Computed values

Formula	Space group	Case	Method	N(E) within ~0.4 eV of EF [states/eV per atom]
TiWPd2Si2	P21/m	on the lattice of TiWNi2Si2	PBEsol	0.544
NbNiPd	Pmmn	-	rMS-RPBEl	0.692